First-principles data

Sc4Au6CuPd intermetallic (space group I4mm) by vdW-DF3-opt2 -> density of states within about 0.4 eV of the Fermi level 0.392 states/eV per atom
CsNaZnO2 (cesium sodium zinc oxide) (space group C2/c) by GGA-PBEsol -> mean electron mass 0.31 m_e
CaHfN2 (calcium hafnium nitride) (space group I-42d) by MS-B86bl -> volume 17 Å³/atom
SrPtCu4 intermetallic (space group P-6m2) by SCAN -> volume 16 Å³/atom
PbCdS2 (lead cadmium sulfide) (space group R-3m) by GGA-PBEsol -> energy of formation -0.6 eV/atom
YAg intermetallic (space group P6_3/mmc) by LDA -> lowest optical phonon at the zone centre (negative if imaginary) 100.4 cm⁻¹
RhBr3 (space group C2/m) by HSEsol -> calculated band gap 2.5 eV
CoPt3Si8 (cobalt platinum silicide) (space group Pm-3m) by PET-OMat-S (machine-learned potential) -> shear modulus (Hill average) 26.94 GPa, Young's modulus (Hill average) 76.41 GPa, highest zone-centre vibration of the computed cell 398.1 cm⁻¹, energy of mixing from CoSi2 and PtSi2 in the Fm-3m structure -19.87 meV/atom, Poisson's ratio (Hill average) 0.418, longitudinal speed of sound in a polycrystal 4.945 km/s
Ni3Ga2Al intermetallic (space group P4/mmm) by GGA-PBEsol -> resistivity from phonons at 300 K (in the basal plane) 8.889 μΩ cm, resistivity from phonons at 300 K (along c) 10.16 μΩ cm, electron-phonon coupling constant λ 0.391, electrons' mean free path at 300 K 10.76 nm
Li6S2Se (space group I4/mmm) by TASK -> hole mass (harmonic mean over directions) 0.833 m_e
Pd3Au intermetallic (space group I4/mmm) by GGA-PBEsol -> lowest optical phonon at the zone centre (negative if imaginary) 128.4 cm⁻¹
Cu2ScAlSe4 (copper scandium aluminum selenide) (space group I-42m), +1% (001) biaxial strain by GGA-PBEsol -> energy relative to the unstrained cell 0.944 meV/atom, mean in-plane stress, positive in tension 0.675 GPa
KZrF5 (potassium zirconium fluoride) (space group Immm), -1% (001) biaxial strain by r²SCAN+SOC -> calculated smallest direct gap 6.785 eV
LaAgN (lanthanum silver nitride) (space group P4/nmm) by GGA-PBEsol -> volume 18 Å³/atom
KNa2As (potassium sodium arsenide) (space group Fm-3m) by SevenNet-l3i5+D3(BJ) (machine-learned potential) -> volume 24 Å³/atom
ScYN2 (scandium yttrium nitride) (space group Pmmn) by r²SCAN -> hole mass (harmonic mean over directions) 0.369 m_e
Cd3Zn2STe4 (space group Cm), -1.2% (010) biaxial strain by r²SCAN -> energy relative to the unstrained cell 2.252 meV/atom, mean in-plane stress, positive in tension -0.999 GPa
Cd3HgSn4Se4 (space group P3m1) by GGA-PBEsol -> density 7.283 g/cm³, mean distance to the nearest neighbour 2.834 Å, lattice constant a 8.022 Å, lattice constant c 5.435 Å, mean distance from Hg to its 6 nearest neighbours 3.005 Å, mean distance from Cd to its 6 nearest neighbours 2.948 Å
Nb2Mo3 (space group I4/mmm) by GGA-PBEsol (remark: without LO-TO splitting) -> top optical phonon 257 cm-1
Pd5GeSi4 (space group P4/mmm), on the lattice of Ru5GeSi4 by r²SCAN+rVV10+SOC (remark: doubtful) -> density of states within about 0.2 eV of the Fermi level 0.275 states/eV per atom
chalcopyrite-type NaPN2 by PET-OMAD-S (machine-learned potential) -> elastic constant C44 116.4 GPa, Poisson's ratio (Hill average) 0.236, longitudinal speed of sound in a polycrystal 8.965 km/s, transverse speed of sound in a polycrystal 5.267 km/s, elastic Debye temperature 785.5 K
ZrIrAuIn intermetallic (space group F-43m) by optB88-vdW -> density of states within about 0.2 eV of the Fermi level 0.651 states/eV per atom, mean Fermi velocity 4.635 10⁵ m/s
Sc2Ti3N4 (scandium titanium nitride) (space group P-3m1), constrained to the Sc2Hf3N4 lattice by r²SCAN -> phonon-limited resistivity at 300 K 74 μΩ cm
MgPtO3 (magnesium platinum oxide) (space group Cmcm) by r²SCAN+D3(BJ) (remark: doubtful) -> hole mass (harmonic mean over directions) 2.086 m_e